Calculated properties

| formula | system | theory | remark | Zn 2p3/2 core-level shift with respect to the substrate line [eV] |
|---|---|---|---|---|
| clean surface of InGaZnO4 in the amorphous phase | surface Zn atom (bonded to 3 O, and to N of the adsorbate; 1.6 Å below the adsorbate-free surface's top heavy atom) beside reacted Ti(NMe2)4 (split into C6H18N3Ti (on O and Zn) and C2H6N (on Ga)), adsorbed at an areal density of 0.86/nm² | HSE06 ΔSCF on r2SCAN+rVV10 geometries | its lab check passed, but had no case like this; one small patch, and a learned potential made the glass; other products may be lower | -0.06 |